DFT results

Compound; Space group; System; Functional; Remark; Result
CuRh; No. 187; -; r²SCAN; -; total magnetic moment per atom 0.32 μB/atom
TlCr₃B₄; No. 47; -; PBE; -; "near-Fermi-level density of states (DOS, window half-width ≈ 0.2 eV) 0.582 states/eV per atom; spin polarization P close to the Fermi level -0.20 %; largest atomic spin magnetic moment 0.585 μB"
CaCo2O4; Pnma; -; PBE+U; -; formation enthalpy -1.91 eV per atom
MgZn2O3; P3m1; -3% uniaxial strain along [1-100], other dimensions held; PET-OMAD-S+D3(BJ) (machine-learned potential); -; "E_strained − E_unstrained 6.608 meV per atom; uniaxial tensile stress (negative in compression) -6.162 GPa"
Ta₂LiKO₆; No. 146; external pressure of 3 GPa; RPBE; -; computed electronic band gap 3.08 eV
K₂SbBiO₆; No. 123; external pressure of 4 GPa; PBEsol; -; "length of lattice vector a 4.061 angstrom; c 8.132 angstrom; density ρ 6.252 g/cc; mean distance to the closest neighbouring atom 2.168 angstrom; average Sb-site bond length (6 nearest neighbors) 2.003 angstrom"
ZnGeBr₅Cl; -; two-dimensional (2D) nanosheet; HSE06@PBE; doubtful; electron affinity 5.08 eV
HgCs₄P₂; No. 166; -; r²SCAN; doubtful: it includes the strain energy of another functional's geometry; formation enthalpy -0.49 eV per atom
CaMg14Ta; P-6m2; -; LDA; -; formation enthalpy 0.12 eV per atom
V₂InLaO₈; No. 119; cell parameters taken from LaYV₂O₈; PBEsol; -; CBM effective mass 1.41 m_0
Ta2O5; I4/mmm; -; PBEsol; -; energy relative to the Cmmm phase 149.8 meV per atom
ZrTiCo2Bi2; P-4m2; -; PBEsol; -; volume per atom 18.5 Å³/atom
In2TeSe; -; sheet, -2% uniaxial strain in its plane, at right angles to a shortest lattice vector; HSE06; doubtful; electron affinity 3.77 eV
SnSi₂O₆; No. 5; -; r²SCAN; -; formation enthalpy -2.52 eV per atom
hcp Ir; No. 194; biaxial ε_∥ = -2%, (0001) plane; r²SCAN; without LO-TO splitting; highest phonon wavenumber at q = 0 (without LO–TO splitting) 194 cm-1
TiSiTe2; Pmm2; -; rev-vdW-DF2; -; volume per atom 25.0 Å³/atom